formula & system & theory & remark & result \\
\hline
HCl/IrSi(011) (b < a < c setting, Si-terminated) with 8.9 Cl/nm² preadsorbed & surface cell area 1.57 nm² & rev-vdW-DF2 & - & net Bader charge of the adsorbate -0.01 e; adsorption-induced work function change 0.23 eV; highest-frequency harmonic mode of the adsorbate 2761 cm^-1 \\
Sn(NMe2)4 adsorbed on bare GaAs(110) & coverage 0.74 per nm², intact & r2SCAN+rVV10 & partly dissociated, with a bond stretched by over 18% & net Bader charge of the adsorbate -0.26 e; adsorption-induced vacuum level shift -0.99 eV \\
SiH4 adsorbed on Si-terminated NiSi2(111) precovered with 15.6 Ni per nm² & 1.15 nm² cell & rev-vdW-DF2 & - & net Bader charge of the adsorbate 0.00 e; adsorption-induced work function change -0.02 eV; highest-frequency harmonic mode of the adsorbate 2057 cm^-1 \\
one more F atom on RhAl(110) with Al/Rh termination and 9.9 F per nm² already adsorbed & surface cell area 1.01 nm² & rev-vdW-DF2 & the surface itself rearranges; the layer rearranges into a lower form than its reference; the layer has a lower arrangement that the search missed; the search may have missed a lower arrangement of the layer; may include a further rebuilding of the surface & net Bader charge of the adsorbate -0.89 e; adsorption-induced work function change 0.05 eV; highest-frequency harmonic mode of the adsorbate 441 cm^-1 \\
CHOH adsorbate on Rh(211) precovered with ethylcyclopentadienyl at an areal density of 1.7 nm⁻² & surface cell area 1.78 nm² & rev-vdW-DF2 & - & net Bader charge of the adsorbate -0.15 e; adsorption-induced work function change 0.05 eV; highest-frequency harmonic mode of the adsorbate 3184 cm^-1 \\
SiMe3Cl adsorbed on bare Si(111), with adatoms and rest atoms (2×2) & coverage 0.65 per nm², intact & r2SCAN+rVV10 & at best metastable, as a reacted form is lower in r2SCAN+rVV10 & net Bader charge of the adsorbate -0.03 e; adsorption-induced vacuum level shift -0.49 eV \\
NH3 on O/Ru(0001) at an O precoverage of 13.8 atoms/nm² & surface cell area 1.02 nm² & rev-vdW-DF2 & - & net Bader charge of the adsorbate 0.26 e; adsorption-induced work function change -1.07 eV; highest-frequency harmonic mode of the adsorbate 3435 cm^-1 \\
CH2N adsorbed on the Si-terminated Mo3Si(110) surface precovered with 17.7 Si atoms/nm² & surface cell area 1.35 nm² & rev-vdW-DF2 & the surface itself rearranges; the layer rearranges into a higher form than its reference, and a lower one may exist; the search may have missed a lower arrangement of the layer & net Bader charge of the adsorbate -2.07 e; adsorption-induced work function change -0.20 eV; highest-frequency harmonic mode of the adsorbate 2954 cm^-1 \\
CH3OH on Cl/Mo(110) at an Cl precoverage of 5.3 atoms/nm² & surface cell area 1.12 nm² & rev-vdW-DF2 & - & net Bader charge of the adsorbate 0.00 e; adsorption-induced work function change -0.46 eV; highest-frequency harmonic mode of the adsorbate 3269 cm^-1 \\
CN* on Ni/Si-terminated NiSi(111) & - & rev-vdW-DF2 & - & net Bader charge of the adsorbate -2.00 e; Δφ on adsorption at 1.16 nm² per adsorbate 0.02 eV; highest-frequency harmonic mode of the adsorbate 1251 cm^-1 \\
ZrCp(NMe2)3 adsorbed on hydroxylated monoclinic HfO2(001), with 7.6 bridging OH per nm² & 0.95 intact molecules per nm² & r2SCAN+rVV10 & at best metastable, as a reacted form is lower in r2SCAN+rVV10 & net Bader charge of the adsorbate 0.09 e; adsorption-induced vacuum level shift -0.57 eV \\
Ni(PF3)4* on Al/Ni-terminated NiAl(110) precovered with 11.0 H*/nm² & surface cell area 1.64 nm² & rev-vdW-DF2 & - & net Bader charge of the adsorbate -0.09 e; adsorption-induced work function change -0.02 eV; highest-frequency harmonic mode of the adsorbate 896 cm^-1 \\